First-principles data

AlCsP2S4Se3 in C2 by r2SCAN+rVV10 → EFG V_zz (Cs) 7.08 ×10²¹ V/m², EFG asymmetry parameter η at the Cs site 0.41, Cs quadrupolar coupling constant C_Q (absolute value) 0.587 MHz, maximum cesium nuclear quadrupole resonance (NQR) frequency 0.124 MHz, EFG V_zz (Al) -0.73 ×10²¹ V/m², EFG asymmetry parameter η at the Al site 0.37
AlLiSSe in Cc by DFT-r2SCAN → EFG V_zz (Li) 0.074 ×10²¹ V/m², EFG asymmetry parameter η at the Li site 0.17, Li quadrupolar coupling constant C_Q (absolute value) 0.071 MHz, maximum lithium nuclear quadrupole resonance (NQR) frequency 0.036 MHz, EFG V_zz (Al) 0.30 ×10²¹ V/m², EFG asymmetry parameter η at the Al site 0.88
BiGa in C2/m by r2SCAN+rVV10 → EFG V_zz (Ga) -2.40 ×10²¹ V/m², EFG asymmetry parameter η at the Ga site 0.02, Ga quadrupolar coupling constant C_Q (absolute value) 9.94 MHz, maximum gallium nuclear quadrupole resonance (NQR) frequency 4.97 MHz, EFG V_zz (Bi) 15.4 ×10²¹ V/m², EFG asymmetry parameter η at the Bi site 0.76
GeSc4Se3 in I4/mmm by DFT-r2SCAN → EFG V_zz (Ge) -3.26 ×10²¹ V/m², EFG asymmetry parameter η at the Ge site 0.00, Ge quadrupolar coupling constant C_Q (absolute value) 15.5 MHz, maximum germanium nuclear quadrupole resonance (NQR) frequency 2.58 MHz
magnetoplumbite-type Al12O19Pb by DFT-r2SCAN → EFG V_zz (Pb) 0.88 ×10²¹ V/m², EFG asymmetry parameter η at the Pb site 0.00
C24H20N2O10Pb2 in P-1 by r2SCAN+rVV10 → EFG V_zz (N) -9.29 ×10²¹ V/m², EFG asymmetry parameter η at the N site 0.19, N quadrupolar coupling constant C_Q (absolute value) 4.59 MHz, maximum nitrogen nuclear quadrupole resonance (NQR) frequency 3.66 MHz, EFG V_zz (Pb) -24.1 ×10²¹ V/m², EFG asymmetry parameter η at the Pb site 0.74
Al9BaNi2 in P6/mmm by DFT-r2SCAN → EFG V_zz (Ba) 0.92 ×10²¹ V/m², EFG asymmetry parameter η at the Ba site 0.00, Ba quadrupolar coupling constant C_Q (absolute value) 5.26 MHz, maximum barium nuclear quadrupole resonance (NQR) frequency 2.63 MHz, EFG V_zz (Ni) -1.78 ×10²¹ V/m², EFG asymmetry parameter η at the Ni site 0.00
CaLaPt in Amm2 by DFT-r2SCAN → EFG V_zz (Ca) -4.06 ×10²¹ V/m², EFG asymmetry parameter η at the Ca site 0.52, Ca quadrupolar coupling constant C_Q (absolute value) 4.01 MHz, maximum calcium nuclear quadrupole resonance (NQR) frequency 0.835 MHz, EFG V_zz (La) 10.2 ×10²¹ V/m², EFG asymmetry parameter η at the La site 0.86
AlB2CrFe in Amm2 by DFT-r2SCAN → EFG V_zz (Cr) -2.59 ×10²¹ V/m², EFG asymmetry parameter η at the Cr site 0.83, Cr quadrupolar coupling constant C_Q (absolute value) 9.40 MHz, maximum chromium nuclear quadrupole resonance (NQR) frequency 5.21 MHz, EFG V_zz (Fe) -1.04 ×10²¹ V/m², EFG asymmetry parameter η at the Fe site 0.67
FeRbS2 in Immm by r2SCAN+rVV10 → EFG V_zz (Rb) 4.07 ×10²¹ V/m², EFG asymmetry parameter η at the Rb site 0.09, Rb quadrupolar coupling constant C_Q (absolute value) 13.1 MHz, maximum rubidium nuclear quadrupole resonance (NQR) frequency 6.58 MHz, EFG V_zz (Fe) -2.42 ×10²¹ V/m², EFG asymmetry parameter η at the Fe site 0.18
Ba3GaPu2O9 in P3 by r2SCAN+U → EFG V_zz (Ga) 0.78 ×10²¹ V/m², EFG asymmetry parameter η at the Ga site 0.00, Ga quadrupolar coupling constant C_Q (absolute value) 3.21 MHz, maximum gallium nuclear quadrupole resonance (NQR) frequency 1.61 MHz
La2Au4Zn5 in Fmmm by DFT-r2SCAN → EFG V_zz (La) 14.4 ×10²¹ V/m², EFG asymmetry parameter η at the La site 0.18, La quadrupolar coupling constant C_Q (absolute value) 71.7 MHz, maximum lanthanum nuclear quadrupole resonance (NQR) frequency 15.3 MHz